HSE06 on r2SCAN geometries predicts that a Zn atom (neighbours O at 1.93, 1.96, 2.01 and 2.01 Å; nearest metal Zn at 2.68 Å; 3.13 Å from the defect) at an O vacancy holding one H (charge 0; as H on metal; the missing O was bonded to 1 In and 2 Zn; nearest metals Zn at 1.7 Å, Zn at 2.0 Å, In at 2.3 Å, Zn at 3.0 Å and Zn at 3.1 Å) in amorphous InGaZnO_x (In/Ga/Zn molar ratio 1/1/2) (remark: not checked against measurements; a learned potential made the glass; the isotropic part lacks core polarization; this form is never the stable one in HSE06) has an isotropic ⁶⁷Zn hyperfine coupling of 3.9 MHz, a principal ⁶⁷Zn hyperfine value (smallest in size) of 3.4 MHz, a principal ⁶⁷Zn hyperfine value (middle in size) of 3.6 MHz and a principal ⁶⁷Zn hyperfine value (largest in size) of 4.8 MHz.

HSE06 on r2SCAN geometries gives a Zn atom (neighbours O at 1.97, 1.98, 1.99 and 2.01 Å; nearest metal Ga at 2.83 Å; 5.25 Å from the defect) at an O vacancy with one H 2.2 Å away (charge 0; as H on metal; the missing O was bonded to 4 Zn; the metals nearest to the vacant site are Zn at 1.5 Å, Zn at 2.3 Å, Zn at 2.9 Å, Zn at 3.1 Å and Zn at 3.2 Å) in amorphous InGaZnO_x (In/Ga/Zn molar ratio 1/1/4) (remark: not checked against measurements; a learned potential made the glass; it may ionize in a larger cell; the isotropic part lacks core polarization; this form is never the stable one in HSE06) an isotropic ⁶⁷Zn hyperfine coupling of 27.1 MHz, a principal ⁶⁷Zn hyperfine value (smallest in size) of 26.5 MHz, a principal ⁶⁷Zn hyperfine value (middle in size) of 26.5 MHz and a principal ⁶⁷Zn hyperfine value (largest in size) of 28.4 MHz.

LAK on r2SCAN geometries predicts that a Zn atom (neighbours O at 1.90, 2.01, 2.06 and 2.11 Å; nearest metal Ga at 2.73 Å; 2.24 Å from the defect) at an O vacancy (charge +1; the missing O was bonded to 2 Ga and 1 Zn; nearest metals Ga at 1.9 Å, Zn at 2.2 Å, Ga at 2.7 Å, Ga at 3.1 Å and Ga at 3.3 Å) in amorphous Ga-Zn oxide (Ga:Zn = 2:1) (remark: not checked against measurements; a learned potential made the glass; the isotropic part lacks core polarization; this form is never the stable one in HSE06) has an isotropic ⁶⁷Zn hyperfine coupling of 8.3 MHz, a principal ⁶⁷Zn hyperfine value (smallest in size) of 6.4 MHz, a principal ⁶⁷Zn hyperfine value (middle in size) of 8.2 MHz and a principal ⁶⁷Zn hyperfine value (largest in size) of 10.3 MHz.

HSE06 on r2SCAN geometries predicts that a Zn atom (neighbours O at 1.94, 1.98, 2.14 and 2.19 Å; nearest metal Ga at 2.70 Å; 6.2 Å from the defect) at an O vacancy holding one H (charge 0; as H on metal; the missing O was bonded to 1 In, 2 Ga and 1 Zn; nearest metals Ga at 1.8 Å, Zn at 2.1 Å, In at 2.3 Å, Ga at 2.4 Å and In at 3.3 Å) in amorphous InGaZnO4 (remark: not checked against measurements; a learned potential made the glass; it may ionize in a larger cell; the isotropic part lacks core polarization; this form is never the stable one in HSE06) has an isotropic ⁶⁷Zn hyperfine coupling of 149 MHz, a principal ⁶⁷Zn hyperfine value (smallest in size) of 141 MHz, a principal ⁶⁷Zn hyperfine value (middle in size) of 143 MHz and a principal ⁶⁷Zn hyperfine value (largest in size) of 162 MHz.

r2SCAN predicts that a Zn atom (neighbours O at 1.85, 1.93, 1.95 and 2.00 Å; nearest metal Zn at 2.82 Å; 5.89 Å from the defect) at an O vacancy holding one H (charge 0; as H on metal; the missing O was bonded to 1 Ga and 3 Zn; nearest metals Zn at 1.5 Å, Ga at 2.0 Å, Zn at 2.5 Å, Ga at 3.1 Å and Zn at 3.1 Å) in amorphous InGaZnO_x (In/Ga/Zn molar ratio 1/3/6) (remark: not checked against measurements; a learned potential made the glass; the isotropic part lacks core polarization; this form is never the stable one in HSE06) has an isotropic ⁶⁷Zn hyperfine coupling of 10.5 MHz, a principal ⁶⁷Zn hyperfine value (smallest in size) of 9.4 MHz, a principal ⁶⁷Zn hyperfine value (middle in size) of 9.8 MHz and a principal ⁶⁷Zn hyperfine value (largest in size) of 12.2 MHz.

LAK on r2SCAN geometries gives a Zn atom (neighbours O at 1.90, 1.93, 1.95 and 2.36 Å; H at 1.74 Å; nearest metal Ga at 2.96 Å; 1.74 Å from the defect) at an O vacancy holding two H (charge +1; as two H on metals; the missing O was bonded to 2 Ga and 1 Zn; nearest metals Ga at 1.8 Å, Ga at 2.2 Å, Zn at 2.3 Å, Ga at 2.9 Å and Ga at 3.2 Å) in amorphous ternary oxide containing gallium and zinc in a mole ratio of 5 to 1 (remark: a learned potential made the glass; the structure isn't a minimum in HSE06; the isotropic part lacks core polarization; this form is never the stable one in HSE06) an isotropic ⁶⁷Zn hyperfine coupling of -47.5 MHz, a principal ⁶⁷Zn hyperfine value (smallest in size) of -20.8 MHz, a principal ⁶⁷Zn hyperfine value (middle in size) of -58.0 MHz and a principal ⁶⁷Zn hyperfine value (largest in size) of -63.7 MHz.